Calculated properties

formula	space group	case	theory	remark	calculated lowest direct bandgap [eV]	experiment
Rb5H3Cl2	C2/m	(010) surface, 8.7 Å film	hybrid DFT (HSE06)	doubtful: the cells may differ in a second way, such as a distortion that only some of them made, so their differences needn't come from the stated change	3.560	-
KIBr2(11-20)	R-3m	film thickness 7.9 Å	SCAN	-	2.145	-
MgCd2Zn2S5(010)	Cm	film thickness 5.9 Å	HISS+SOC	-	3.755	-
Sc2CrH6(111)	Fm-3m	film thickness 15.0 Å	hybrid DFT (HSE06)	-	1.585	-
In3Al2PSb4(010)	Cm	film thickness 4.4 Å	DFT (LDA)	-	1.426	-
monoclinic GeO2(001)	-	film thickness 9.6 Å	DFT (r2SCAN)	-	2.784	bulk GeO2 (rutile, P42/mnm): band gap 4.68 eV
PbZnSe2	P63mc	-	GW (G0W0@HSE06)	-	2.160	-
CaZnO2	P3121	-	r2SCAN+D3(BJ)	-	2.974	-
Bi2SeO6	Ccce	(110) surface, 8.0 Å film	hybrid DFT (HSE06)	-	4.033	-
MgSbSe2Br	C2/m	(110) surface, 11.3 Å film	HISS+SOC	-	2.603	-
Pt3TiTeSe7	Cm	nanosheet, 2L	HSEsol	-	1.101	-
ordered Cd0.5Zn0.5S(100)	Pna21	film thickness 10.2 Å	HISS	-	3.291	-
Cs2MgCl4(001)	I4/mmm	film thickness 8.4 Å	hybrid DFT (HSE06)	-	5.923	-
ZnSe(010)	Pmmn	film thickness 6.1 Å	mBEEF	-	2.375	bulk ZnSe (F-43m): band gap 2.67 eV (300 K, direct)
CsHg2GaSe4	-	slab cut parallel to the (001) plane, ~9 Å thick, indexed on the ordered crystal's axes, outermost Hg replaced by Zn	DFT (PBEsol)	-	1.728	-
Mg2HfO4(100)	C2/m	film thickness 5.3 Å	r2SCAN+rVV10	-	4.823	-
KYO2	P63/mmc	-	N12-SX	-	5.854	-
LaPtBi	P63mc	(11-20) surface, 7.1 Å film	hybrid DFT (HSE06)	-	0.239	-
Sr2ZnNBi	P21/m	(010) surface, 8.4 Å film	hybrid DFT (HSE06)	-	1.204	-
ReSTe	P-1	nanosheet, thickness 1 layer	HSE06+D3	-	1.681	-
Sn4OF6	P212121	-	hybrid DFT (HSE06)	-	4.525	-
Li2CaAg2P2(10-11)	R-3m	film thickness 7.3 Å	hybrid DFT (HSE06)	-	0.956	-
RbLi2F3(100)	Immm	film thickness 9.6 Å	DFT (PBEsol)	-	5.978	-
Cu2InAlS4(100)	I-42m	film thickness 8.1 Å	DFT (PBEsol)	-	0.873	-